Simulation summary

| formula | case | method | remark | result |
|---|---|---|---|---|
| low-density a-InGaZnO4 model with ρ = 5.53 g·cm⁻³ | O atom (bonded to 1 In, 1 Ga and 1 Zn; 2.76 Å from the defect) at an O vacancy (charge 0; the missing O was bonded to 2 In, 1 Ga and 1 Zn; nearest metals Ga at 1.4 Å, Zn at 1.6 Å, In at 2.5 Å, In at 2.9 Å and Ga at 3.1 Å) | DFT-r2SCAN | such values missed their lab check; a learned potential made the glass | ¹⁷O QCC (C_Q) 5.61 MHz; quadrupolar asymmetry 0.83 |
| a-Ga-Zn-O (cation ratio Ga:Zn = 5:1) | O atom (bonded to 3 Ga at 1.81 to 1.95 Å), defect-free, melt-quenched sample 2 | DFT-r2SCAN | such values missed their lab check; a learned potential made the glass | ¹⁷O QCC (C_Q) 4.10 MHz; quadrupolar asymmetry 0.75 |
| a-In–Ga–Zn–O with cation ratio In:Ga:Zn = 1:3:2 | O atom (bonded to 2 Ga and 1 Zn at 1.85 to 2.06 Å), defect-free, melt-quenched sample 4 | LAK on r2SCAN geometries | such values missed their lab check; a learned potential made the glass | ¹⁷O QCC (C_Q) -4.20 MHz |
| a-In–Ga–Zn–O with cation ratio In:Ga:Zn = 4:1:1 | O atom (bonded to 3 In and 1 Zn; 3.03 Å from the defect) at an O vacancy (charge +2; the missing O was bonded to 2 In and 2 Zn; nearest metals In at 2.0 Å, Zn at 2.4 Å, In at 2.7 Å, Zn at 2.8 Å and In at 3.4 Å) | LAK on r2SCAN geometries | such values missed their lab check; a learned potential made the glass; includes a lasting rearrangement of the glass | ¹⁷O QCC (C_Q) 1.58 MHz |